compound, symmetry, method, result
NaHoPd₆O₈, Pm-3, r²SCAN, plasma energy 1.05 eV; RMS Fermi velocity 1.81 ×10⁵ m/s; figure of merit ρ_0λ 90.1 ×10⁻¹⁶ Ω m²
Nb₄MoRu₃, Pmmm, r²SCAN, plasma energy 4.42 eV; RMS Fermi velocity 3.64 ×10⁵ m/s; figure of merit ρ_0λ 10.2 ×10⁻¹⁶ Ω m²; minimum plasma energy ħω_p 3.34 eV; ħω_p (max) 4.97 eV; product of resistivity and electron mean free path along the most favourable axis 8.26 ×10⁻¹⁶ Ω m²
Y2NiRu, Fm-3m, r²SCAN, plasma energy 4.07 eV; RMS Fermi velocity 5.87 ×10⁵ m/s; figure of merit ρ_0λ 18.9 ×10⁻¹⁶ Ω m²; spin polarization of the current 0.0 %
La₂Ir₂Sn, C2/c, r²SCAN, plasma energy 2.15 eV; RMS Fermi velocity 2.79 ×10⁵ m/s; figure of merit ρ_0λ 32.2 ×10⁻¹⁶ Ω m²; minimum plasma energy ħω_p 1.80 eV; ħω_p (max) 2.56 eV; product of resistivity and electron mean free path along the most favourable axis 23.9 ×10⁻¹⁶ Ω m²
Li₂Au, Pnma, r²SCAN, plasma energy 4.88 eV; RMS Fermi velocity 6.85 ×10⁵ m/s; figure of merit ρ_0λ 15.1 ×10⁻¹⁶ Ω m²; minimum plasma energy ħω_p 4.32 eV; ħω_p (max) 5.67 eV; product of resistivity and electron mean free path along the most favourable axis 11.8 ×10⁻¹⁶ Ω m²
La₅Ge₂Bi₂, Cmce, r2SCAN+rVV10, plasma energy 1.53 eV; RMS Fermi velocity 1.93 ×10⁵ m/s; figure of merit ρ_0λ 43.8 ×10⁻¹⁶ Ω m²; minimum plasma energy ħω_p 1.37 eV; ħω_p (max) 1.68 eV; product of resistivity and electron mean free path along the most favourable axis 37.7 ×10⁻¹⁶ Ω m²
MgRuZn₂, P4/mmm, r²SCAN, plasma energy 5.30 eV; RMS Fermi velocity 6.09 ×10⁵ m/s; figure of merit ρ_0λ 11.4 ×10⁻¹⁶ Ω m²; minimum plasma energy ħω_p 4.49 eV; ħω_p (max) 5.67 eV; product of resistivity and electron mean free path along the most favourable axis 9.91 ×10⁻¹⁶ Ω m²
tetragonal Fe2B, I4/mcm, r²SCAN, plasma energy 4.38 eV; RMS Fermi velocity 3.61 ×10⁵ m/s; figure of merit ρ_0λ 11.9 ×10⁻¹⁶ Ω m²; minimum plasma energy ħω_p 4.34 eV; ħω_p (max) 4.47 eV; product of resistivity and electron mean free path along the most favourable axis 10.4 ×10⁻¹⁶ Ω m²
Zr₂MoPt, P4/mmm, r²SCAN, plasma energy 4.59 eV; RMS Fermi velocity 4.84 ×10⁵ m/s; figure of merit ρ_0λ 13.3 ×10⁻¹⁶ Ω m²; minimum plasma energy ħω_p 4.27 eV; ħω_p (max) 4.74 eV; product of resistivity and electron mean free path along the most favourable axis 12.0 ×10⁻¹⁶ Ω m²
Rh₇Al, Fm-3m, r²SCAN, plasma energy 7.41 eV; RMS Fermi velocity 5.55 ×10⁵ m/s; figure of merit ρ_0λ 5.26 ×10⁻¹⁶ Ω m²
CaSc₂In₂, P4/mbm, r²SCAN, plasma energy 2.78 eV; RMS Fermi velocity 3.75 ×10⁵ m/s; figure of merit ρ_0λ 25.8 ×10⁻¹⁶ Ω m²; minimum plasma energy ħω_p 2.27 eV; ħω_p (max) 3.59 eV; product of resistivity and electron mean free path along the most favourable axis 17.0 ×10⁻¹⁶ Ω m²
Sr2Pt3InSi4, P-4m2, r²SCAN, plasma energy 4.93 eV; RMS Fermi velocity 7.21 ×10⁵ m/s; figure of merit ρ_0λ 15.0 ×10⁻¹⁶ Ω m²; minimum plasma energy ħω_p 3.72 eV; ħω_p (max) 5.43 eV; product of resistivity and electron mean free path along the most favourable axis 12.7 ×10⁻¹⁶ Ω m²